DFT results

- CrGa$_2$Sb$_2$(010) surface in Ibam, 5.8 Å thick film: DFT-LDA (remark: doubtful) vacuum work function 4.6 eV
- TaPdNiTe$_3$ in P2$_1$/m: rVV10 volume per atom 25 Å^3/atom
- LaPt$_3$Al$_2$ in P6/mmm, neutral Al$_\text{i}$ defect, 36-atom cell, μ$_i$ = μ$_i$(pure element): r2SCAN+SOC (remark: doubtful: it includes the strain energy of another functional's geometry) E$_{form}$ 1.9 eV
- Co2PtNi3Al6, (100) film, about 12 Å thick ({102} on the underlying tetragonal axes), with Ru for the outermost Co: DFT (PBEsol) density of electronic states g(E) within roughly 0.2 eV on either side of the Fermi level 0.547 states/eV per atom, spin polarisation near the Fermi level 2.42 %, highest spin magnetic moment among all atomic sites 0.487 μB
- pyrite-type zinc peroxide(001) surface, 9.8 Å thick film: r2SCAN meta-GGA VBM depth below vacuum 5.5 eV
- MgV$_5$Ru$_6$(001) surface in Immm, 12.6 Å thick film: MACE-MPA-0 (machine-learned potential) surface formation energy 2.6 J m-2
- Mn2Ag2AsS6 in C2/m, (110) surface, 5.1 Å film: HSE06 hybrid DFT (remark: not the ground state; doubtful) calculated band-gap energy 0.2 eV
- TiTa$_4$NbC$_6$ in P3m1, neutral V$_\text{Ta}$ defect (site 3 of 4), 48-atom cell, μ$_i$ = μ$_i$(pure element): DFT-LDA (remark: doubtful: it includes the strain energy of another functional's geometry) E$_{form}$ 4.9 eV
- Sb$_2$SSe$_2$ in R3m, Br$_\text{S}$ defect, substitution level 1/7: rVV10 substitutional energy -0.2 eV
- ZrTiZnGa in I$\bar{4}$m2, Li$_\text{Ga}$ defect, dopant: Li, 20%: WC density of electronic states g(E) within roughly 0.4 eV on either side of the Fermi level 0.812 states/eV per atom
- Ca2Au6Sb, (10-10) film, about 11 Å thick (on the ordered crystal's own axes), with Pt for the outermost Au: r2SCAN meta-GGA vacuum work function 4.0 eV
- Au$_6$Cu in P4/mmm, neutral C$_\text{i}$ defect, 28-site supercell: r2SCAN meta-GGA density of electronic states g(E) within roughly 0.4 eV on either side of the Fermi level 0.281 states/eV per atom
- Ta5Nb3C8 in P4/mmm, neutral C vacancy (site 4 of 4), 32-atom cell, from the pure elements: r2SCAN meta-GGA (remark: doubtful) E$_{form}$ 0.8 eV
- CsRbHOCl in Cm: N12 (remark: doubtful) hole eff. mass (directional harmonic avg.) 2.502 mₑ
- Cu$_4$Sn$_3$Bi in Pmm2: DFT (PBEsol) ΔH$_f$ 0.0 eV atom⁻¹
- In$_2$Ga$_3$As$_3$Sb$_2$(100) surface in Imm2, 4.2 Å thick film: DFT (PBEsol) VBM depth below vacuum 5.0 eV
- Mg4AuSn in R-3m, neutral O interstitial, 24-atom cell: rMS-RPBEl density of electronic states g(E) within roughly 0.4 eV on either side of the Fermi level 0.374 states/eV per atom
- BaCaSn(001) surface in Pnma, 14.3 Å thick film: DFT (PBEsol) surface formation energy 0.6 J m-2
- GeAs$_2$Te$_4$ in R$\bar{3}$m, W$_\text{Ge}$ defect, substitution level 1/4: r2SCAN meta-GGA (remark: doubtful: it includes the strain energy of another functional's geometry) substitutional energy 1.8 eV
- ordered PbS$_{0.25}$Se$_{0.25}$Te$_{0.5}$ in C2/m: PET-MAD-S 1.6 (machine-learned potential) arithmetic mean of the Voigt and Reuss shear moduli 22.11 GPa, VRH-averaged elastic modulus E 56.95 GPa, isotropic Poisson ratio (VRH) 0.288, polycrystalline longitudinal sound velocity 3.072 km/s, aggregate shear-wave velocity V$_S$ 1.677 km/s, Debye characteristic temperature from elastic data 176.2 K
- vanadium aluminum carbide MAX phase in P6$_3$/mmc, Si$_\text{C}$ defect, substitution level 1/8: LAK (remark: doubtful: it includes the strain energy of another functional's geometry) substitutional energy 4.3 eV
- Bi$_2$Sb$_4$SeTe$_8$ in Cm: PBEsol+D3 (remark: doubtful: it includes the strain energy of another functional's geometry) ΔH$_f$ -0.2 eV atom⁻¹
- Cs$_4$Re$_6$Se$_{13}$ in C2/c: PET-OMat-S (machine-learned potential) ΔH$_f$ -0.7 eV atom⁻¹
- Mg$_4$Zr$_5$ in I4/mmm, neutral Zr$_\text{Mg}$ defect, 27-site supercell: r2SCAN meta-GGA density of electronic states g(E) within roughly 0.4 eV on either side of the Fermi level 0.968 states/eV per atom